orthorhombic Ag2CaF8Ge in Cmmm, #65, neutral Ge_Ag defect, 24-atom cell / PBEsol (remark: doubtful) / total magnetization of the cell: 0.482 Bohr magnetons / largest local spin magnetic moment μ_spin: 0.152 Bohr magnetons
Pb3SnS3Se in R3m, neutral Pb-on-Se antisite, 32-atom cell / mTASK / total magnetization of the cell: 2 Bohr magnetons / largest local spin magnetic moment μ_spin: 0.423 Bohr magnetons
AuCoF6 (gold cobalt fluoride), Ni_Co defect in a sheet, 1 in 4 / r2SCAN (remark: doubtful: two programs disagree under PBEsol) / total magnetization of the cell: 13 Bohr magnetons
O1-NiO2 in P-3m1, Ga substituting for Ni, 1 in 9 / r2SCAN+D3(BJ) / total magnetization of the cell: 1 Bohr magnetons / largest local spin magnetic moment μ_spin: 0.151 Bohr magnetons
CuSiO3 in Pmma, Se substituting for Cu, 1 in 8 / rVV10 (remark: not the ground state) / total magnetization of the cell: 7 Bohr magnetons / largest local spin magnetic moment μ_spin: 0.673 Bohr magnetons
MnI4 in P-1, neutral Mn interstitial, 30-atom cell / rVV10 / total magnetization of the cell: 25 Bohr magnetons / largest local spin magnetic moment μ_spin: 4.053 Bohr magnetons
Rh2O3(II)-type Al2O3, Pb_Al defect, 1 in 16 / r2SCAN / total magnetization of the cell: 1 Bohr magnetons
rhombohedral MgZn2WO6 (magnesium zinc tungsten oxide) in R3, #146, Al_Zn defect (3-fold site), 1 in 8 / AM05 / total magnetization of the cell: 0.982 Bohr magnetons / largest local spin magnetic moment μ_spin: 0.215 Bohr magnetons
InAl3As4 in P3m1, neutral As vacancy (site 2 of 4), 32-atom cell / PBEsol (remark: doubtful: the moment doesn't fit the electron count, so bands are partly filled on this k-mesh) / total magnetization of the cell: 0.779 Bohr magnetons / largest local spin magnetic moment μ_spin: 0.039 Bohr magnetons
orthorhombic CuCrO2 (copper chromium oxide) in Cmcm, #63, neutral v_O defect, 32-atom cell / r2SCAN / total magnetization of the cell: 0.000 Bohr magnetons / largest local spin magnetic moment μ_spin: 2.612 Bohr magnetons
rhombohedral Ag2B2MnO6 in R-3, #148, Ge_B defect, 1 in 8 / PBEsol / total magnetization of the cell: 13 Bohr magnetons
LiLa2FeO6 in R-3, Ti substituting for Fe, 1 in 4 / EV93 (remark: not the ground state; doubtful) / total magnetization of the cell: 9.934 Bohr magnetons
antiperovskite Ca3OSn, Sb_Sn defect, 1 in 8 / rev-vdW-DF2 (remark: doubtful) / total magnetization of the cell: 0.001 Bohr magnetons / largest local spin magnetic moment μ_spin: 0.000 Bohr magnetons
tetragonal ZnGa2S4 (zinc gallium sulfide) in P-42m, #111, Au_Zn defect, 1 in 4 / WC (remark: doubtful: the moment doesn't fit the electron count, so bands are partly filled on this k-mesh) / total magnetization of the cell: 0.555 Bohr magnetons / largest local spin magnetic moment μ_spin: 0.113 Bohr magnetons
H6Cu3ZnO6Cl2 in P-3m1, Ag substituting for Cu, 1 in 6 / r2SCAN (remark: doubtful) / total magnetization of the cell: 6 Bohr magnetons
Mg3BN3 in P63/mmc, Au substituting for B, 1 in 6 / PBEsol+SOC / total magnetization of the cell: 1.997 Bohr magnetons / largest local spin magnetic moment μ_spin: 0.347 Bohr magnetons / largest orbital moment magnitude on any atom: 0.067 Bohr magnetons
trigonal PtS8Se2Sn4 in P3m1, #156, Sb_Sn defect (site 2 of 4), 8.33% Sb / HSE06+D3(BJ) (remark: doubtful) / total magnetization of the cell: 0.500 Bohr magnetons / largest local spin magnetic moment μ_spin: 0.089 Bohr magnetons
monoclinic H2MnPCO6 in C2/m, #12, As_P defect, 1 in 4 / PBEsol / total magnetization of the cell: 20 Bohr magnetons / largest local spin magnetic moment μ_spin: 4.311 Bohr magnetons
orthorhombic HN2P in P2_12_12_1, #19, neutral v_N defect (3-fold site), 32-atom cell / BLYP / total magnetization of the cell: 1 Bohr magnetons / largest local spin magnetic moment μ_spin: 0.242 Bohr magnetons
SnZnS2 (tin zinc sulfide), Cu_Zn defect in a sheet, 1 in 8 / r2SCAN / total magnetization of the cell: 1 Bohr magnetons / largest local spin magnetic moment μ_spin: 0.268 Bohr magnetons
α-Cl9Cs3Sb2 in P-3m1, #164, Hg_Sb defect, 1 in 4 / PBEsol (remark: doubtful) / total magnetization of the cell: 0.330 Bohr magnetons / largest local spin magnetic moment μ_spin: 0.048 Bohr magnetons
palmierite-type Ba3Nb2O8, Hf_Ba defect (4-fold site), 1 in 6 / EV93 / total magnetization of the cell: 2.005 Bohr magnetons / largest local spin magnetic moment μ_spin: 1.263 Bohr magnetons
6H-Ba4O9Ta2 in P6_3/m, #176, Hf_Ta defect, 1 in 4 / PBEsol / total magnetization of the cell: 1 Bohr magnetons / largest local spin magnetic moment μ_spin: 0.143 Bohr magnetons
BiTaO4 in P-1, Hf substituting for Ta (site 2 of 2), 1 in 4 / TPSS / total magnetization of the cell: 0.977 Bohr magnetons / largest local spin magnetic moment μ_spin: 0.177 Bohr magnetons